Computed values

Within r2SCAN+U, pyrochlore Mn2Er2O7 is found to have a total magnetic moment without the 4f contribution of 6 μB per formula unit and a μ₀M (excl. 4f moments) of 0.59 T.